amorphous indium-zinc oxide (5:1 In:Zn), Zn atom (bonded to 4 O; 3.17 Å from the defect) at an O vacancy (charge +2; the missing O was bonded to 4 In; nearest metals In at 2.0 Å, In at 2.5 Å, In at 2.9 Å, In at 3.0 Å and Zn at 3.2 Å) / HSE06 on r²SCAN geometries (remark: such values missed their lab check; a learned potential made the glass; includes a lasting rearrangement of the glass) / ⁶⁷Zn quadrupolar coupling constant C_Q: 19.6 MHz
isolated Sn adatom on Cl-passivated Si(111) with one Cl per top-layer Si atom / r²SCAN+rVV10 (remark: this method missed its lab check on barriers; a lower route may have been missed; the adatom is metastable, as it's lower once it enters or rearranges the surface; may depend on the cell and k-mesh) / adatom migration barrier for hopping in the most favorable direction: 0.443 eV
non-crystalline In–Ga–Zn oxide with [In]:[Ga]:[Zn] = 1:4:1, O atom (bonded to 2 In and 2 Ga; 3.91 Å from the defect) at interstitial H (charge +1; as a hydroxyl; nearest metals Ga at 2.4 Å, Ga at 2.4 Å, Ga at 2.7 Å, In at 3.1 Å and Ga at 3.1 Å) / HSE06 on r²SCAN geometries (remark: such values missed their lab check; a learned potential made the glass) / oxygen-17 quadrupolar coupling C_Q: -2.28 MHz
amorphous In-Ga oxide (In:Ga = 1:2), Ga atom (bonded to 6 O; to 5 O without the defect; 2.54 Å from the defect) at interstitial H (charge -1; as a hydroxyl; nearest metals In at 2.5 Å, In at 2.5 Å, Ga at 2.5 Å, Ga at 2.6 Å and In at 2.6 Å) / r2SCAN meta-GGA (remark: such values missed their lab check; a learned potential made the glass; metals trap two of the electrons, and in HSE06 such forms are almost never as stable as charge +1) / C_Q(⁷¹Ga): -9.7 MHz / η (EFG): 0.84
RuSi in Pm$\bar{3}$m, $\mathrm{Ni_{i}}$ defect / r2SCAN meta-GGA (remark: not checked against measurements) / dissolution energy of Ni, referenced to bulk Ni: 5.71 eV
otherwise H-terminated GaN(000$\bar{1}$), reaction C2H5* + H* → C2H6(g) (recombinative desorption) at two neighbouring top atoms (N-C2H5 and N-H), H on three top atoms in four, 1.05 nm² cell / r²SCAN+rVV10 (remark: not checked against measurements; its electronic state is in doubt) / energy change of reaction up to the adsorbed products: 3.55 eV / ΔE$_{des}$ of the gaseous product: 0.28 eV
SiHOC(CH$_3$)(CHC(CH$_3$)(O))* → SiH* + acac* on Ir(100), acac: acetylacetonate / rev-vdW-DF2 / length of the breaking O-Si bond in the transition state: 2.09 Å / modulus of the imaginary harmonic frequency of the transition structure on a rigid slab: 121 1/cm / Q$_{ads}$^TS (Bader, net): 0.28 e / ZPVE correction to the forward barrier height: -0.01 eV
monoclinic ZrO$_2$, $\mathrm{H_{i}}$–$\mathrm{Cl_{O}}$ complex, charge -1, spin 1/2, on the O site with 3 Zr at a mean 2.09 Å, about C1 symmetry, nucleus: O with 4 Zr at 2.14 to 2.23 Å, 2.17 Å from the atom with the most spin / HSE06 hybrid DFT / isotropic part of the ¹⁷O hyperfine tensor: 0.55 MHz / uniaxial hyperfine constant b of the oxygen-17 nucleus (A∥ = a + 2b): -2.90 MHz / ¹⁷O quadrupole coupling constant: -0.86 MHz / quadrupole asymmetry parameter: 0.61 / net spin within the atom's Voronoi cell: 0.035 electrons / p-orbital spin population in the atom's PAW sphere: 0.003 electrons